{"formula": "HfGeSe3", "sg": "R-3", "xc": "r2SCAN+D4", "mass density [g/cm^3]": 6.43, "formation energy ΔE_cp relative to the most competing phases [meV per atom]": 127}
{"formula": "Ni2RuWRe2O11F", "sg": "P-1", "xc": "r2SCAN", "mass density [g/cm^3]": 8.53, "formation energy ΔE_cp relative to the most competing phases [meV per atom]": 97, "cohesive energy [eV per atom]": 5.59}
{"formula": "La2Mn2Ni15", "sg": "R-3m", "xc": "r2SCAN", "mass density [g/cm^3]": 8.47, "formation energy ΔE_cp relative to the most competing phases [meV per atom]": 45, "cohesive energy [eV per atom]": 4.61, "DOS(E_F) [per eV per atom]": 0.77}
{"formula": "Ba7Ca16HgBr48", "sg": "P31m", "xc": "r2SCAN0", "mass density [g/cm^3]": 3.55, "formation energy ΔE_cp relative to the most competing phases [meV per atom]": 34}